Simulation summary

| Crystal | Space group | lab value | Method | Result |
|---|---|---|---|---|
| TlIn2TiBr6 | P-1 | - | r2SCAN+U+rVV10 | hole effective mass at 10° from the b axis 1.1 mₑ; hole effective mass at 24° from the normal to the bc plane 1.9 mₑ; hole eff. mass (11° from ab-plane normal) 3.9 mₑ |
| Rb2FeCrSe4 | Fddd | - | r2SCAN+rVV10 | a-axis hole mass mh,a 1.6 mₑ |
| beta-CuI | P63mc | CuI (F-43m): hole mass 1.4 m_e (from emission band temperature shift, exciton-electron collision emission); CuI (γ, F-43m): hole mass 1.4 m_e | r2SCAN+rVV10 | valence-band hole effective mass within the ab plane 1.0 mₑ; mh* along c 1.4 mₑ |
| Cs2CdI3Cl | Immm | - | r2SCAN+rVV10 | b-axis hole mass mh,b 0.97 mₑ; mh* along c 7.1 mₑ; a-axis hole mass mh,a 31 mₑ |
| lithium iridium oxide Li8IrO6 | R-3 | - | DFT (r2SCAN) | valence-band hole effective mass within the ab plane 8.2 mₑ; mh* along c 20 mₑ |
| potassium copper vanadium selenide K2CuVSe4 | Fddd | - | r2SCAN+rVV10 | a-axis hole mass mh,a 0.76 mₑ; b-axis hole mass mh,b 2.0 mₑ; mh* along c 6.5 mₑ |
| cesium lithium palladium fluoride CsLiPdF6 | P312 | - | DFT (r2SCAN) | valence-band hole effective mass within the ab plane 13 mₑ; mh* along c 17 mₑ |
| potassium barium zinc selenide K2BaZn2Se4 | C2/m | - | r2SCAN+rVV10 | b-axis hole mass mh,b 0.36 mₑ; effective mass of holes at 7° to the c-axis 3.5 mₑ; hole effective mass at 7° from the normal to the bc plane 9.4 mₑ |
| cesium lanthanum plutonium oxide Cs2LaPu3O12 | C2/m | - | DFT (r2SCAN) | b-axis hole mass mh,b 4.9 mₑ; effective mass of holes at 3° to the a-axis 5.9 mₑ |
| BaGeMoO5 | C2/c | - | r2SCAN+U | mh* along c 0.19 mₑ |
| Y2FeAlO6 | P21/c | - | r2SCAN+U | hole eff. mass (6° from ab-plane normal) 8.6 mₑ; effective mass of holes at 6° to the a-axis 17 mₑ; b-axis hole mass mh,b 20 mₑ |
| PbPaNS2 | P4/nmm | - | r2SCAN+rVV10 | valence-band hole effective mass within the ab plane 0.88 mₑ; mh* along c 3.7 mₑ |